DFT results

Task: estimate the DD-r2SCAN result for the v(Si)-B(Si) associate in silicon (spin-polarized, total moment 0 μB at charge state +1 and 1 μB at charge state 0) (remark: such values missed their lab check).
Answer: vertical emission energy if radiative (electron capture at charge +1) 0.80 eV, vertical photoionization energy (electron release from charge 0) 1.09 eV, vertical emission energy if radiative (hole capture at charge 0) 0.05 eV and vertical photoionization energy (hole release from charge +1) 0.35 eV

Task: estimate the HSE06 result for Bi(Si) in β-silicon nitride (spin-polarized, total moment 0 μB at charge state +1 and 1 μB at charge state 0) (remark: one charge is never the lowest (negative U); such energies were too low in their lab check).
Answer: vertical emission energy if radiative (electron capture at charge +1) 2.70 eV, vertical photoionization energy (electron release from charge 0) 4.46 eV, vertical emission energy if radiative (hole capture at charge 0) 1.30 eV and vertical photoionization energy (hole release from charge +1) 3.06 eV

Task: estimate the DD-r2SCAN result for Be(C) in 4H-silicon carbide (C_k site, net magnetic moment 3 μB when the charge is +1 and 2 μB when it is 0) (remark: one charge is never the lowest (negative U); the same atoms are lower as another defect; the spin is unsure; such values missed their lab check).
Answer: vertical emission energy if radiative (electron capture at charge +1) 1.78 eV, vertical photoionization energy (electron release from charge 0) 2.72 eV, vertical emission energy if radiative (hole capture at charge 0) 0.78 eV and vertical photoionization energy (hole release from charge +1) 1.73 eV

Q: What does HSE06 give for P(Hf) in monoclinic hafnium oxide (P21/c) (spin state with total moment 0 μB for defect charge +1 and 1 μB for defect charge 0, metastable form of the defect at charge 0) (remark: one charge is never the lowest (negative U); the host also self-traps holes; such energies were too low in their lab check)?
A: The vertical emission energy if radiative (hole capture at charge 0) is 3.88 eV.

Q: What does DD-r2SCAN give for v(Al) in α-alumina (R-3c) (spin-polarized, total moment 3 μB at charge state +2 and 2 μB at charge state +1) (remark: the same atoms are lower as another defect; such values missed their lab check)?
A: The vertical emission energy if radiative (electron capture at charge +2) is 6.69 eV, the vertical photoionization energy (electron release from charge +1) is 9.91 eV, the vertical emission energy if radiative (hole capture at charge +1) is 0.24 eV and the vertical photoionization energy (hole release from charge +2) is 3.46 eV.

Task: estimate the DD-r2SCAN result for O on P's site in zinc-blende InP (F-43m) (net spin 0 μB at charge +1 and 1 μB at charge 0) (remark: such values missed their lab check).
Answer: vertical emission energy if radiative (electron capture at charge +1) 0.20 eV, vertical photoionization energy (electron release from charge 0) 0.44 eV, vertical emission energy if radiative (hole capture at charge 0) 1.04 eV and vertical photoionization energy (hole release from charge +1) 1.28 eV

Task: estimate the DD-r2SCAN result for N(Al) in aluminum nitride (spin state with total moment 2 μB for defect charge -2 and 1 μB for defect charge -3, metastable form of the defect at charge -3) (remark: such values missed their lab check).
Answer: vertical emission energy if radiative (electron capture at charge -2) 0.29 eV, vertical photoionization energy (electron release from charge -3) 3.35 eV, vertical emission energy if radiative (hole capture at charge -3) 3.30 eV and vertical photoionization energy (hole release from charge -2) 6.36 eV

Q: What does HISS give for Ti(Ga) in gallium arsenide (spin-polarized, total moment 1 μB at charge state 0 and 2 μB at charge state -1) (remark: such values missed their lab check)?
A: The vertical emission energy if radiative (electron capture at charge 0) is 0.43 eV, the vertical photoionization energy (electron release from charge -1) is 0.65 eV, the vertical emission energy if radiative (hole capture at charge -1) is 1.07 eV and the vertical photoionization energy (hole release from charge 0) is 1.29 eV.